Calculated properties

When AsB4N2P (P3m1) (shear strain of +1.5% between the [11-20] and [0001] directions) is calculated with revTPSS, the electronic density of states near the Fermi level (within about 0.2 eV) is 0.072 states/eV per atom.